Q: What does r2SCAN+rVV10 with HSE06 band edges give for the V(110)/MgF2(101) interface?
A: The n-SBH is 2.82 eV.